When intermetallic CaPt₃ in R3̄m is calculated with DFT (r2SCAN), the reflectance (450 nm) is 56 %, the reflectance (550 nm) is 64 %, the reflectance (633 nm) is 64 % and the reflectance (650 nm) is 65 %.
When TiPd6Cu5 in Cmmm is calculated with DFT (r2SCAN), the reflectance (450 nm) is 64 %, the reflectance (550 nm) is 67 %, the reflectance (633 nm) is 65 % and the reflectance (650 nm) is 65 %.
When lithium copper phosphide (Li₅Cu₄P₆) in Immm is calculated with DFT (r2SCAN), the reflectance (450 nm) is 32 %, the reflectance (550 nm) is 23 %, the reflectance (633 nm) is 20 % and the reflectance (650 nm) is 20 %.
We ran DFT (r2SCAN) on intermetallic NbPd₉Au₂ in P4/mmm and found that its reflectance (450 nm) is 58 %, its reflectance (550 nm) is 61 %, its reflectance (633 nm) is 66 % and its reflectance (650 nm) is 67 %.
We ran DFT (r2SCAN) on ruthenium aluminum silicide (Ru₄Al₃Si) in P4/mmm and found that its reflectance (450 nm) is 36 %, its reflectance (550 nm) is 25 %, its reflectance (633 nm) is 30 % and its reflectance (650 nm) is 38 %.
When intermetallic La₄CuAl₃ in P4/mmm is calculated with DFT (r2SCAN), the reflectance (450 nm) is 63 %, the reflectance (550 nm) is 61 %, the reflectance (633 nm) is 61 % and the reflectance (650 nm) is 61 %.
When Hf2NbRh5 in Pbam is calculated with DFT (r2SCAN), the reflectance (450 nm) is 51 %, the reflectance (550 nm) is 51 %, the reflectance (633 nm) is 53 % and the reflectance (650 nm) is 53 %.
We ran DFT (r2SCAN) on titanium zinc oxide (Ti₄Zn₂O) in Fd3̄m and found that its reflectance (450 nm) is 55 %, its reflectance (550 nm) is 54 %, its reflectance (633 nm) is 52 % and its reflectance (650 nm) is 52 %.
When MgZn6Ga2 in Immm is calculated with DFT (r2SCAN), the reflectance (450 nm) is 83 %, the reflectance (550 nm) is 85 %, the reflectance (633 nm) is 86 % and the reflectance (650 nm) is 86 %.
We ran DFT (r2SCAN) on intermetallic BaRhIn₃Sn in Pmma and found that its reflectance (450 nm) is 54 %, its reflectance (550 nm) is 59 %, its reflectance (633 nm) is 60 % and its reflectance (650 nm) is 60 %.
When intermetallic CaCuAl₃ in I4mm is calculated with DFT (r2SCAN), the reflectance (450 nm) is 56 %, the reflectance (550 nm) is 58 %, the reflectance (633 nm) is 55 % and the reflectance (650 nm) is 53 %.
We ran DFT (r2SCAN) on intermetallic Ca₃Mg₇Ir₄ in C2/m and found that its reflectance (450 nm) is 56 %, its reflectance (550 nm) is 58 %, its reflectance (633 nm) is 58 % and its reflectance (650 nm) is 59 %.